Computed values

hydroxylated (101) face of α-cristobalite SiO<sub>2</sub> with 4.9 OH nm⁻² present as single silanols, band of the umbrella of CH3 bonded to N (2 modes per cell) at the reacting site after the step O-HfCl3* + Me2NNH2 → O-HfCl2(NHNMe2)* + HCl (earlier: HfCl4 binds at O-H and loses Cl as HCl), supercell cross-section 1.6 nm² by GGA-PBEsol (remark: not checked against measurements; the product may have lower forms; rough, from few k-points) => I<sub>IR</sub> per cell (in-plane, x + y) 3.8 km/mol